Computed values

| crystal | space group | system | functional | remark | result |
|---|---|---|---|---|---|
| rhombohedral Y2Co17 | - | neutral missing Y atom (v_Y), Co-rich limit, 38-atom supercell | r²SCAN | - | formation energy 3.34 eV |
| rhombohedral Sb | R-3m | - | HSE12s | - | density of states N(E) averaged over approximately EF ± 0.4 eV 0.133 states/eV per atom |
| WAlO4 | Cmmm | - | MN12-L | - | density of states N(E) averaged over approximately EF ± 0.4 eV 0.178 states/eV per atom |
| CoPdNi4 | P3m1 | (11-20) surface, 7.6 Å film | HSE | doubtful: the run may have ended in a false, metastable or unconverged electronic or spin state | net magnetic moment μ 0.97 Bohr magnetons per atom |
| hexagonal ZrCr3Mo3P4 (zirconium chromium molybdenum phosphide) | P-6m2, #187 | - | PBEsol+SOC | - | theoretical energy gap 0.00 eV |
| Cu2Ru3O8 | C2/m | (100) surface, 14.1 Å film | r²SCAN | - | average nearest-neighbor distance ⟨dNN⟩ 1.932 angstrom; film thickness (nucleus to nucleus) 12.65 angstrom; shortest nearest-neighbor distance 1.827 angstrom |
| orthorhombic ordered In0.25Ga0.75N | Pmm2, #25 | neutral missing Ga atom (v_Ga) (site 1 of 2), 32-atom supercell, referenced to the pure elements | r²SCAN | - | formation energy 7.36 eV |
| Hf2TaC2N | P3m1 | - | MACE-MPA-0 (machine-learned potential) | - | Voigt–Reuss–Hill shear modulus 173.9 GPa; polycrystalline Young's modulus (Hill) 437.0 GPa; single-crystal elastic constant C11 536.9 GPa; single-crystal elastic constant C12 180.6 GPa; single-crystal elastic constant C13 183.4 GPa; single-crystal elastic constant C33 526.1 GPa |